Calculated properties

[DFT-HSE06] MgH2CdO2Cl2 [P3m1]: calculated smallest direct gap = 4.549 eV, mh* (harmonic average over directions) = 1.154 m_0
[DD-PBE0] As1 Ba4 Cl5 [Immm]: calculated smallest direct gap = 3.178 eV
[DFT-HSE06] TiS2 [I41/amd] (remark: doubtful): calculated smallest direct gap = 0.531 eV
[DFT-HSE06] zinc-blende MgSe [F-43m], +2.4% biaxial strain in the (001) plane: calculated smallest direct gap = 3.474 eV [experiment: unstrained MgSe (zinc blende, F-43m): band gap 4.05 eV (300 K)]
[DFT-HSE06] Li1 Na1 Se3 Zr1 [C2/m], (001) biaxial strain, ε = +1.6%: calculated smallest direct gap = 2.197 eV, strain-induced change in total energy = 3.284 meV atom⁻¹, mean in-plane stress σ∥ (positive = tensile) = 1.436 GPa
[DFT-PBEsol] LaBiGa2O6 [R3]: calculated smallest direct gap = 3.144 eV
[HSE06+D3(BJ)] InGaSSe [R3m]: calculated smallest direct gap = 1.446 eV, mh* (harmonic average over directions) = 0.313 m_0
[r2SCAN+D4] KZn2AlO4 [I-42m]: calculated smallest direct gap = 2.771 eV
[DFT (LDA)] Al3 As2 In1 P2 [P-4m2], uniaxial strain ∥ [110]: +1%: calculated smallest direct gap = 1.268 eV
[DFT-r2SCAN] K5H4F [R-3m]: calculated smallest direct gap = 4.114 eV
[r2SCAN+D3(BJ)] Ag2 Mg1 Se4 Sn1 [I-4]: calculated smallest direct gap = 0.758 eV
[DD-r2SCANH] PbZn3Se2Te2 [Amm2]: calculated smallest direct gap = 2.221 eV